Computed values

We ran r2SCAN meta-GGA on PtPd5La2 in Pbam, No. 55 and found that its average volume per atom is 19 Å^3/atom.